Simulation summary

compound; symmetry; case; theory; remark; volume [Å³ per atom]
monoclinic AuGeTe4; C2/m, #12; -1.2% biaxial strain in the (010) plane; BEEF-vdW; -; 28.7
orthorhombic oxygen; Cmcm, #63; -; BLYP+D3(BJ); -; 12.0
tetragonal AlAg5; P4/mmm, #123; at 6 GPa; PBEsol; -; 15.7
monoclinic ordered LaMo0.5W0.5N3; Pm, #6; -; SevenNet-l3i5 (machine-learned potential); doubtful; 13.6
Rb3TeH; Pm-3m; -; r2SCAN; -; 35.2
InGaTe2; R3m; -; rVV10; -; 34.2
trigonal Al2BAs3; P3m1, #156; +1% uniaxial strain along [0001]; LDA; -; 19.4
cubic AuNbTaHf; F-43m, #216; -; OFR2; -; 18.0
V3Zn6Al2Ga; C2/m; -0.75% biaxial strain in the (001) plane; r2SCAN+SOC; -; 13.6
tetragonal InZrSc2; P4/mmm, #123; -; PBEsol; -; 22.3
cubic Cu2ScMg; Fm-3m, #225; -1% biaxial strain in the (111) plane; OFR2; -; 15.5
orthorhombic NiSc2P; Amm2, #38; -; HSE06; -; 16.7